NaGeSb in #186, Sn_Sb center, 1 out of 8 | DFT (r2SCAN) | unit-cell parameter a 4.076 Å | c 11.52 Å | mean dopant–neighbour distance over the 3 closest atoms 2.699 Å | atomic volume change ΔΩ/Ω0 -0.650 %
NiSnO3 in R-3 | WC | largest on-site spin moment 1.565 μB
Pd4AuCu, (110)-oriented film, roughly 12 Å in thickness, outermost Au sites occupied by Li | hybrid DFT (HSE06) | work function φ 4.58 eV
hexagonal zirconium monoxide(10-11) surface, d_slab = 5.2 Å | hybrid DFT (HSE06) | work function φ 3.08 eV
Ba2Sr3Ca in #38 | BEEF-vdW | formation energy per atom 0.02 eV per atom
EuCoGe3 in #107, Pb_Ge center (6-fold site), 1 out of 15 | DFT (r2SCAN) | ΔE_sub 0.98 eV
Ca3Zn5Ru2O12 in #155 | DFT-PBEsol | spin polarisation near the Fermi level -87.55 % | largest on-site spin moment 1.375 μB
Ti5Re3 in Pmm2 | PET-OMAD-S (machine-learned potential) | modulus of rigidity (Hill average) 68.68 GPa | isotropic Young's modulus in the Voigt–Reuss–Hill (VRH) scheme 180.9 GPa | Poisson's ratio (Voigt–Reuss–Hill average) 0.317 | speed of sound (longitudinal, polycrystalline) 4.866 km/s | isotropic aggregate VS 2.520 km/s | elastic-constant Debye temperature TD 338.2 K